DFT results

According to r²SCAN+rVV10, CdAlSbS (R3m) has a one-dimensional r.m.s. amplitude of vibration of cadmium atoms at 0 K of 0.047 Å, a one-dimensional r.m.s. amplitude of vibration of aluminum atoms at 0 K of 0.053 Å, a one-dimensional r.m.s. amplitude of vibration of antimony atoms at 0 K of 0.040 Å and a one-dimensional r.m.s. amplitude of vibration of sulfur atoms at 0 K of 0.053 Å.

At the r²SCAN+rVV10 level, Cs5As2Br12 (R-3m) (T = 300 K) (remark: metallic, and in good metals electrons carry most of the heat; the lattice part leaves out scattering by electrons, so may be too high) shows a lattice thermal conductivity κ_L of 0.31 W m-1 K-1, a phonon thermal conductivity of the isotopically pure crystal of 0.32 W m-1 K-1, a lattice thermal conductivity of a polycrystal with 100 nm grains of 0.28 W m-1 K-1, a lattice heat diffusivity of 0.30 mm²/s, an isochoric volumetric heat capacity of 1.05 MJ/(m³ K) and a mode-heat-capacity-weighted average anharmonic linewidth as a percentage of frequency of 7.1.